Calculated properties

Crystal & System & Functional & Remark & Formation energy at the electrode's Fermi level (against hcp Ti and hcp Zr) [eV] \\
\hline
Ti on Zr's site in a stack of amorphous ZrO2 between TiN(001) electrodes with 5.2 more O per nm² & 2.3 Å from the electrode's outer plane at interface 1, at a site bonded to 1 N + 6 O, 8.6×10¹³ per cm² & LAK & one site in one model; includes a wider rearrangement of the stack; not checked against measurements & 1.06 \\